Simulation summary

When the reaction Mo(PhEt)2* → Mo(PhEt)* + PhEt* on Mo(110) precovered with 9.1 H per nm² (1.75 nm² cell, PhEt: ethylbenzene) is calculated with harmonic transition-state theory on r2SCAN+rVV10//rev-vdW-DF2 (remark: the same calculation in rev-vdW-DF2 missed its lab check on clean surfaces' barriers; the path may rise further; any barrier to entering the layer is left out; only an estimate, as no saddle converged; may be too fast, as any rise to the separated fragments isn't counted), the decadic logarithm of the reactive sticking coefficient at 300 °C in the absence of blocking by the layer is 0.0. We ran harmonic transition-state theory on r2SCAN+rVV10//rev-vdW-DF2 on the reaction CO2* → CO* + O* on Ru(0001) precovered with 9.8 CO per nm² (1.02 nm² cell) (remark: the same calculation in rev-vdW-DF2 missed its lab check on clean surfaces' barriers; the barrier may be too high, as the path starts above the reactants' lowest state; any barrier to entering the layer is left out) and found that its decadic logarithm of the reactive sticking coefficient at 300 °C in the absence of blocking by the layer is -4.6.